Simulation summary

(100) Sn$_2$Ru surface [I4/mcm, tetragonal], 15.9-Å-thick slab by PBEsol → density of states within about 0.2 eV of the Fermi level 0.730 states/eV per atom
RhTaP [Pnma, orthorhombic] by r2SCAN+D3(BJ)-ATM → volume 14.0 Å³/atom
Bi$_2$CN$_{17}$ [P1, triclinic], middle dopant pair by r2SCAN+D3(BJ) → net spin moment of the cell 2 μB, largest spin moment on one atom 0.393 μB
aluminium antimonide (AlSb), Pb replacing Al ($\mathrm{Pb_{Al}}$), 1 of 27 replaced by LDA (remark: doubtful) → net spin moment of the cell 0.000 μB, largest spin moment on one atom 0.000 μB